Calculated properties

Compound  System  Method  Remark  Result
amorphous gallium zinc oxide with an atomic Ga:Zn ratio of 1:1  Zn atom (bonded to 4 O; to 5 O without the defect; 2.75 Å from the defect) at an O vacancy (charge +2; the missing O was bonded to 1 Ga and 3 Zn; nearest metals Ga at 2.1 Å, Zn at 2.7 Å, Zn at 2.8 Å, Zn at 2.9 Å and Ga at 3.2 Å)  HSE06 on r²SCAN geometries  such values missed their lab check; a learned potential made the glass; includes a lasting rearrangement of the glass  zinc-67 quadrupolar coupling C_Q 15.5 MHz
amorphous indium zinc oxide with an atomic In:Zn ratio of 1:5  Zn atom (bonded to 4 O; 2.62 Å from the defect) at interstitial H (charge +1; as a hydroxyl; nearest metals Zn at 2.4 Å, Zn at 2.5 Å, Zn at 2.5 Å, Zn at 2.6 Å and In at 2.7 Å)  LAK on r²SCAN geometries  such values missed their lab check; a learned potential made the glass  zinc-67 quadrupolar coupling C_Q 30.8 MHz
amorphous In-Ga-Zn oxide (In:Ga:Zn = 1:3:6)  Zn atom (bonded to 4 O; to 5 O without the defect; 3.15 Å from the defect) at interstitial H (charge -1; as a hydroxyl; nearest metals Zn at 2.4 Å, Ga at 2.4 Å, Ga at 2.6 Å, Ga at 2.8 Å and Zn at 3.1 Å)  HSE06 on r²SCAN geometries  such values missed their lab check; a learned potential made the glass; metals trap two of the electrons, and in HSE06 such forms are almost never as stable as charge +1  zinc-67 quadrupolar coupling C_Q -19.3 MHz
amorphous indium zinc oxide with an atomic In:Zn ratio of 1:3  Zn atom (bonded to 4 O; 2.83 Å from the defect) at interstitial H (charge -1; as a hydroxyl; nearest metals In at 2.4 Å, In at 2.5 Å, Zn at 2.6 Å, Zn at 2.8 Å and In at 3.0 Å)  LAK on r²SCAN geometries  such values missed their lab check; a learned potential made the glass; it may ionize in a larger cell; metals trap two of the electrons, and in HSE06 such forms are almost never as stable as charge +1  zinc-67 quadrupolar coupling C_Q 29.0 MHz
amorphous phase of In-Ga-Zn-O with 2:1:3 cation stoichiometry  Zn atom (bonded to 5 O; 2.44 Å from the defect) at interstitial H (charge -1; as a hydroxyl; nearest metals Zn at 2.4 Å, Ga at 2.4 Å, Zn at 2.4 Å, Zn at 2.7 Å and Ga at 3.1 Å)  HSE06 on r²SCAN geometries  such values missed their lab check; a learned potential made the glass; it may ionize in a larger cell; metals trap two of the electrons, and in HSE06 such forms are almost never as stable as charge +1  zinc-67 quadrupolar coupling C_Q -10.0 MHz
amorphous gallium zinc oxide with an atomic Ga:Zn ratio of 1:2  Zn atom (bonded to 3 O; to 4 O without the defect; 2.35 Å from the defect) at an O vacancy holding one H (charge +1; as H on metal; the missing O was bonded to 1 Ga and 3 Zn; nearest metals Ga at 1.8 Å, Zn at 2.0 Å, Zn at 2.3 Å, Zn at 3.1 Å and Ga at 3.4 Å)  r²SCAN  such values missed their lab check; a learned potential made the glass; includes a lasting rearrangement of the glass  zinc-67 quadrupolar coupling C_Q 48.9 MHz; electric field gradient asymmetry parameter 0.38
amorphous Ga-Zn oxide (Ga:Zn = 1:5)  Zn atom (bonded to 4 O; 2.75 Å from the defect) at interstitial H (charge +1; as a hydroxyl; nearest metals Zn at 2.3 Å, Zn at 2.5 Å, Zn at 2.5 Å, Zn at 2.6 Å and Zn at 2.7 Å)  r²SCAN  such values missed their lab check; a learned potential made the glass  zinc-67 quadrupolar coupling C_Q 23.7 MHz; electric field gradient asymmetry parameter 0.22
amorphous indium zinc oxide with an atomic In:Zn ratio of 1:2  Zn atom (bonded to 4 O; 3.38 Å from the defect) at an O vacancy holding one H (charge -1; as H on metal; the missing O was bonded to 5 Zn; nearest metals Zn at 1.8 Å, Zn at 1.9 Å, Zn at 2.1 Å, Zn at 2.2 Å and Zn at 2.3 Å)  r²SCAN  such values missed their lab check; a learned potential made the glass; it may ionize in a larger cell; metals trap two of the electrons, and in HSE06 such forms are almost never as stable as charge +1; the sign means little, as η is near 1  zinc-67 quadrupolar coupling C_Q -12.7 MHz; electric field gradient asymmetry parameter 0.92